Q: What does r2SCAN meta-GGA give for a substitutional Mn impurity at the Ni site (Mn(Ni)) in tetragonal Ni2InO4 (I4_1/amd) (1 in 8)?
A: The electronic DOS in a window of about ±0.4 eV centered on the Fermi energy is 0.248 states/eV per atom, the spin polarization ratio near the Fermi energy is 77.88 %, the total magnetic moment per cell is 15 μ_B and the largest atomic spin magnetic moment is 2.762 μ_B.